HSE gives a tantalum-on-silicon substitution (Ta(Si)) in 4H-silicon carbide (4H polytype, charge 0, spin 1/2, on the quasi-cubic site of Si, about C1 symmetry, nucleus: Si with 4 C at 1.87 to 1.91 Å, 2.99 Å from the atom with the most spin) (remark: not fully relaxed; rough, as it's sensitive to the k-mesh; the isotropic part lacks core polarization) a Si-29 contact hyperfine constant of -30.3 MHz and an axial spin-dipolar term b of the ²⁹Si A-tensor (A∥ = a_iso + 2b) of -0.95 MHz.

DD-PBE0 on HSE06 geometries gives Pt on Si's site next to interstitial Na in diamond cubic Si (Fd-3m) (charge 0, spin 1/2, about C1 symmetry, nucleus: Si with 1 Pt at 2.33 Å and 3 Si at 2.33 to 2.38 Å, 2.33 Å from the atom with the most spin) (remark: the ground state is unsure; the isotropic part lacks core polarization) a Si-29 contact hyperfine constant of -49.1 MHz and an axial spin-dipolar term b of the ²⁹Si A-tensor (A∥ = a_iso + 2b) of -15.2 MHz.